r²SCAN+U fit to orders run on triclinic Fe₉O₁₀ (No. 2), transition: Curie finished: θCW (fit to energies of magnetic configurations) = -64 K
r²SCAN+DMFT at 600 K with a fixed double counting, paramagnetic run on orthorhombic SmVSb₃ (No. 57) (remark: 4f levels left out; 4f moments left out) finished: Eg (DMFT, paramagnetic) = 0.0 eV, maximum DMFT instantaneous local moment √⟨m_z²⟩ = 2.17 Bohr magnetons, largest screened local moment along one axis from paramagnetic DMFT = 1.06 Bohr magnetons
r2SCAN run on tetragonal ScIn (No. 123), (101) surface finished: surface energy = 1.10 J/m²
r2SCAN run on hexagonal Ca₂Co₂Cl (No. 194) finished: mean atomic volume = 21.1 Å³/atom
r2SCAN run on tetragonal Ag₄HfTe₄ (No. 121) finished: mean atomic volume = 30.4 Å³/atom
r²SCAN+rVV10 run on trigonal AlSiSe₃ (No. 162) finished: E_form = -0.72 eV atom⁻¹
derived from the RPA on the volume (on r²SCAN's orbitals) run on orthorhombic Al₅O₆(BO₃) (No. 36) finished: theoretical density from the RPA equilibrium volume = 2.901 g/cm^3; vs experimental value: density = 2.92 g/cm³ (ceramic, 99% dense)
r2SCAN run on tetragonal LaRhPdGe₂ (No. 129), (111) surface finished: surface energy = 1.29 J/m²
PBEsol run on rhombohedral MgTi₄Co₅ (No. 166) finished: magnetic moment = 0.27 μB per atom
r²SCAN+rVV10 run on TlGe3SbTe5 (Cm) finished: magnetic moment = 0.00 μB per atom
HSE06 with spin-orbit coupling run on spinel AgIn₅S₈ finished: computed band gap Eg = 0.94 eV; vs experimental value: AgIn5S8 (Fd-3m): band gap = 1.8 eV (300 K)
r²SCAN+rVV10 run on tetragonal SiS₂ (No. 122), (310) surface finished: surface energy = 0.83 J/m²